F⁻ attack on SiH(OH)₂-H in water with cleavage of the Si–H bond (explicit solvation by 3 further H2O, 1 mol dm⁻³ etchant, by an associative mechanism) was studied in PBE0-D3(BJ)/SMD//B3LYP-D4 (remark: this method missed its lab check), where its free energy of activation ΔG_act (25 °C, max. rise from reactants or any prior minimum) equals 68.8 kJ mol⁻¹ and its common logarithm of the transition-state theory (TST) rate per bond per second in 1 molar etchant at 25 °C equals 0.7. Within ωB97X-D3(BJ), the transition state of the gas-phase oxidative addition Ru(dmbd)(CO)2 + HF → RuH(dmbd)F(CO)2 (singlet path; dmbd: 2,3-dimethylbutadiene) is found to have a F-H distance (breaking bond) of 1.43 Å, a Mayer bond order of the breaking F–H bond of 0.24, a length of the developing ruthenium–fluorine bond of 2.15 Å, a Mayer bond index for the forming Ru-F bond of 0.45, a length of the developing ruthenium–hydrogen bond of 1.60 Å and a Mayer bond index for the forming Ru-H bond of 0.60. Palladium incorporated on the gallium sublattice in β-Ga₂O₃ in C2/m (charge -1, spin 1, on the Ga site with 6 O at a mean 2.00 Å, about Cs symmetry, nucleus: Ga with 4 O at 1.79 to 1.87 Å, 3.4 Å from the atom with the most spin, mean of 2 alike) was studied in r2SCAN on HSE06 geometries, where its nuclear quadrupole coupling constant (NQCC) of gallium-69 equals 21.6 MHz and its net unpaired spin inside the atomic Voronoi polyhedron equals 0.005 electrons. One impact of a neutral 50 eV Ar atom on Mo(110)(2×1)-O at half-monolayer coverage, threefold-hollow sites (straight down the normal, aimed 0.72 Å off the O atom sitting 1.1 Å above the top and 0.97 Å off the Mo atom sitting 0.1 Å below the top, slab at 0 K, at the point of strongest force on the projectile) was studied in RPBE on r2SCAN geometries (remark: not checked against measurements; one trajectory, not a mean), where its E_pot relative to the resting slab plus the isolated projectile equals 33.15 eV. Within rev-vdW-DF2, the reaction 60/13 ZrAl3(s) + [Al(N(CH3)2)3]2(g) → 32/13 Al4C3(s) + 6 AlN(s) + 60/13 ZrC(s) + 18 H2(g) (remark: this method missed its lab check, putting depositions too far uphill) is found to have a ΔE_rxn (electronic) of -12.50 eV, a reaction free energy at 200 °C with each gas at 1 bar of -25.34 eV, a reaction free energy at 300 °C with each gas at 1 bar of -27.14 eV and a reaction free energy at 400 °C with each gas at 1 bar of -29.00 eV. Within PBEsol ΔSCF on r2SCAN+rVV10 geometries, a Zn atom (bonded to 2 C, and to 2 Ru of the surface) of intact adsorbed ZnMe2 on clean Ru(0001) (adsorption density 0.99 nm⁻²) (remark: not checked against measurements; at best metastable, as a reacted form is lower) is found to have a core-level Zn 2p3/2 binding-energy shift (relative to Zn bonded to 2 C in gaseous ZnMe2, after adding the adsorbate-free surface's work function) of -2.09 eV. 2L ZnI₂ (CdI₂-type) in antiparallel AbC AcB stacking (stacking listed bottom to top, anions in uppercase) was studied in r2SCAN+rVV10 (remark: not checked against measurements), where its valence band maximum at 0.22 of the way from Γ to M relative to the upper vacuum level equals -6.337 eV, its layer-resolved VBM weight (layer 1, numbered bottom to top) equals 53 %, its layer-resolved VBM weight (layer 2, numbered bottom to top) equals 47 %, its CB edge position (M point) vs. top vacuum level equals -4.038 eV, its fraction of the CBM state localized on layer 1 from the bottom equals 41 % and its fraction of the CBM state localized on layer 2 from the bottom equals 59 %. cobalt interstitial in amorphous In₂O₃ (EF = (E_VBM + E_CBM)/2) was studied in r2SCAN+rVV10 on r2SCAN geometries (remark: not checked against measurements; a learned potential made the glass), where its energetically favored charge state equals 3 e. (Mg, Nb) co-doped BaTiO₃ perovskite (1 Mg and 2 Nb on Ti sites per 8 f.u.) (energetically preferred among the configurations studied, no residual stress, space group No. 8 (Cm), a ≤ b ≤ c (pseudocubic), monodomain at 0 K with strain held fixed) was studied in r2SCAN+rVV10 with PBEsol's Born charges and ε∞ (remark: this method missed its lab check; the cell is polar, so this may be a frozen ferroelectric's response), where its minimum principal static relative permittivity equals 36.2, its principal static dielectric constant ε2 (ε1 ≤ ε2 ≤ ε3) equals 53.2 and its maximum static dielectric eigenvalue ε_max equals 113. Within RPBE//rev-vdW-DF2, CH3CH2O adsorbed on Rh(111) precovered with 1.9 acac per nm² (1.57 nm² cell, acac: acetylacetonate) (remark: the same calculation in rev-vdW-DF2 missed its lab check on clean surfaces; the clean surface's cell may differ in width) is found to have an adsorption energy difference from the bare surface (positive if weaker) of 0.46 eV. the reaction Sc(N(CH3)2)3* → Sc(CH3NCH2)(N(CH3)2)2* + H* on Al/Sc-terminated Al3Sc(111) precovered with 10.3 H per nm² (supercell area of 2.03 nm²) was studied in rev-vdW-DF2 (remark: this method missed its lab check on clean surfaces' barriers), where its energy of the activated complex relative to the reactant in the gas phase equals -1.05 eV and its transition-state destabilisation relative to the clean surface, both energies referenced to the gas (positive = less stable) equals 0.96 eV. Within r2SCAN+rVV10, polar orthorhombic (Pca21) HfO2 with In on 6.25% of the cation sites and compensating vacancies on 1.56% of the O sites (clamped to the polar phase's (001) plane at -2% biaxial strain, in its own lowest orientation, one quasi-random Hf30In2O63 cell) is found to have a cell volume divided by the number of cation sites of 33.19 Å3 and a mean in-plane stress (tensile positive) of -1.2 GPa. the reaction cyclo[CH(Si)CHCHCHCH]* → (Cp)* + Si* on Si-terminated HfSi(210) (axes b < c < a) was studied in optB88-vdW//rev-vdW-DF2 (remark: the same calculation in rev-vdW-DF2 missed its lab check; the barrier may be too low, as DFT didn't follow the whole path), where its reaction barrier measured from the adsorbed reactant equals 0.25 eV. A gain peak (mostly the symmetric B-H stretch of BH2 bonded to two Si) in the infrared difference spectrum (after less before, reacting groups only, field normal to the surface, 20 cm-1 line width) of the step BH3(g) → BH2* + H* (at neighbouring atoms of two dimers in one row (bare Si and bare Si)) on Si(001)-(2×1) surface terminated with hydrogen except at the reaction site (2.4 nm² surface cell) was studied in r2SCAN+rVV10 (remark: the product may have lower forms), where its harmonic vibrational frequency equals 2542 cm-1. Within rev-vdW-DF2, the band of the bend of OH bonded to Si (mixed with the Si-O stretch of OH bonded to Si; the 2nd highest in wavenumber of 3 such; one mode per cell) at the reacting site before the step O-H* + (O)2Hf(NEtMe)2* → (O)3Hf(NEtMe)* + HNEtMe (earlier: Hf(NEtMe)4 binds at O-H and loses NEtMe as HNEtMe, then the grafted group loses NEtMe as HNEtMe to another O-H) on a-SiO₂ surface at a coverage of 4.1 OH/nm² (1.5 nm² surface cell) (remark: such values missed their lab check in r2SCAN+rVV10; one small patch, and a learned potential made the glass) is found to have a harmonic vibrational frequency of 1044 cm-1. Within r2SCAN+rVV10, a surface F atom (bonded to Al; accepting an H bond from O; 0.3 Å above the adsorbate-free surface's top heavy atom) beside intact adsorbed H2O2 on amorphous Al2O3 with 7.2 F per nm² (coverage 0.90 per nm²) (remark: one small patch, and a learned potential made the glass; the surface is metastable, as it has a lower form; a bond of the surface opens) is found to have a bond length d(F-Al) of 1.68 Å and a H-bond distance as acceptor, measured to the H on the donor O of 1.70 Å. gaseous Cr(CO)5(NCMe) (name: (acetonitrile)pentacarbonylchromium) was studied in B2GP-PLYP-D3(BJ)//ωB97X-D3(BJ) (remark: not checked against measurements; the double hybrid and the other functionals disagree), where its vertical ionization energy equals 8.24 eV and its AIE equals 8.14 eV. Within HSE06 (relaxed in HSE06), O interstitial in amorphous In-Ga-Zn-O (In:Ga:Zn = 2:1:3) (at a site where it rests at charge 0 as a peroxide ion, with O bonded to Zn at 1.95 Å, Zn at 2.13 Å, In at 2.24 Å, and O bonded to Zn at 2.02 Å, Ga at 2.16 Å, Zn at 2.47 Å) (remark: a learned potential made the glass; not checked against measurements, and a related check on crystals missed; one site in one model; a lower form of another sort isn't counted) is found to have a (0/-) defect level below the bottom of the conduction band of 0.15 eV, a (-/2-) defect level below the bottom of the conduction band of 1.54 eV and a (-/2-) defect level above the top of the valence band of 0.70 eV. Within DFT (r2SCAN), an O atom (bonded to 3 In; 3.89 Å from the defect) at an O vacancy with one H 3.1 Å away (charge -1; as H on metal; the missing O was bonded to 1 Ga and 2 Zn; the metals nearest to the vacant site are Zn at 1.6 Å, Ga at 1.6 Å, Zn at 2.2 Å, Zn at 2.6 Å and In at 3.3 Å) in amorphous In-Ga-Zn oxide (In:Ga:Zn = 2:1:1) (remark: not checked against measurements; a learned potential made the glass; the structure isn't a minimum in HSE06; it may ionize in a larger cell; metals trap two of the electrons, and in HSE06 such forms are almost never as stable as charge +1; without the cell's charged background, about 0.2 eV higher per unit of positive charge; with the core hole its sign may differ) is found to have an O 1s BE shift (initial state only) vs. mean O BE of the defect-free film of -0.54 eV and an O 1s BE shift (initial state only, same atom, defective minus pristine) of -0.02 eV. the reaction SiH2Cl2* → SiHCl2* + H* on Sc/Si-terminated ScSi(010) (axes c < a < b) was studied in harmonic transition-state theory on r2SCAN+rVV10//rev-vdW-DF2 (remark: the same calculation in rev-vdW-DF2 missed its lab check on barriers; a much lower path may exist; it probably has a faster way to split; DFT didn't follow the whole path; a reactant or product has no intact minimum), where its log10 of the forward rate constant in s⁻¹ at 200 °C equals -5.4, its log10 of the forward rate constant in s⁻¹ at 300 °C equals -2.2, its log10 of the forward rate constant in s⁻¹ at 400 °C equals 0.1 and its log10 of the reaction probability per gas-surface collision at 300 °C equals 0.0. An oxygen vacancy defect complexed with lanthanum incorporated on the zirconium sublattice in ordered Hf₀.₅Zr₀.₅O₂ in Pc (O site, 1 Hf + 2 Zr neighbours at a mean 2.11 Å, net moment 1 μB at charge 0 and 0 μB at charge -1) was studied in hybrid DFT (HSE06), where its (0/-) defect level above the top of the valence band equals 4.56 eV and its (0/-) defect level below the bottom of the conduction band equals 1.06 eV. Within r2SCAN+rVV10, the reaction Y-O + NH3 → Y-NH2 + H-O of one molecule with one Y-O bond in Y₂Si₂O₇ in the amorphous state (at one 2.3 Å bond picked as typical, with the attacked Y bonded to 7 O, and the leaving O to 4 Y at angles of 98°, 105° and 125° to the bond, with the molecule beside it, before it reacts) (remark: a learned potential made the glass; other bonds change too) is found to have an interatomic distance from the attacked Y center to the leaving-group O of 2.25 Å, an Y(attacked)–N(molecule) distance of 2.72 Å, a distance between the attacking molecule's nitrogen and the transferring hydrogen of 1.03 Å and a distance between the leaving-group oxygen and the transferring hydrogen of 5.36 Å. Within harmonic transition-state theory on optB88-vdW//rev-vdW-DF2, the elementary step CH₃CHCC* → CH₃CCC* + H* at the Co/Si-terminated (110) surface of CoSi₂ (remark: the same calculation in rev-vdW-DF2 missed its lab check on barriers) is found to have a log10 of the forward rate constant in s⁻¹ at 200 °C of 6.2, a log10 of the forward rate constant in s⁻¹ at 300 °C of 7.4, a log10 of the forward rate constant in s⁻¹ at 400 °C of 8.3 and a log10(k_rev/s⁻¹) at 300 °C, per site at unit coverages of 6.9. A Si atom (bonded to 3 C at 1.84 to 1.87 Å and 1 O at 1.84 Å; 1.9 Å from the defect's centre; 2.3 Å into the 4H-SiC from the interface) at a C vacancy (charge +2; 2.2 Å into the 4H-SiC from the interface) in a stack of SiO₂/4H-SiC(112̄0) was studied in r2SCAN ΔSCF on HSE06 geometries (remark: atoms' shifts narrowly missed their lab check; one small model of the interface; atoms move off their sites; the frozen core made Si's shifts 12% too large in test molecules), where its XPS binding-energy shift of Si 2p from the same atom's defect-free value equals 1.82 eV.